Computed values

We ran DFT-PBEsol on the (10-11) surface of Ta3In2Se6 [R32] (15.1 Å film) and found that its density of states within about 0.2 eV of the Fermi level is 0.325 states/eV per atom.
When the rock-salt lead polonide (110) surface (11.6 Å film) is calculated with hybrid DFT (HSE06), the ionization potential is 4.7 eV.
We ran DFT-PBEsol on Pt12SiGe3 [Cm] and found that its volume is 15 Å³ per atom.
When the tetragonal Nb5S4 (101) surface [I4/m, #87] (6.2 Å film) is calculated with DFT (r2SCAN), the mean distance to the nearest neighbour is 2.473 Å, the distance between the film's outermost nuclei is 4.959 Å and the shortest distance between two atoms is 2.402 Å.
We ran DFT (r2SCAN) on monoclinic Ni6Co2Ti3Sc [Cm, #8] (remark: doubtful: a missing or small moment may come from starting with too little spin, or none) and found that its density of states within about 0.4 eV of the Fermi level is 1.042 states/eV per atom.
When LaZn2GeC [Cmcm] is calculated with optPBE-vdW, the density of states within about 0.4 eV of the Fermi level is 0.409 states/eV per atom.
We ran r2SCAN+SOC on the hexagonal SnAuGd (10-10) surface [P63mc, #186] (4.0 Å film) and found that its net moment is 2.5 μB per atom.
When a (10-10) slab of trigonal indium(I) selenide (In2Se) [P-3m1, #164] (10.5 Å film) is calculated with DFT-PBEsol, the density of states within about 0.2 eV of the Fermi level is 0.227 states/eV per atom.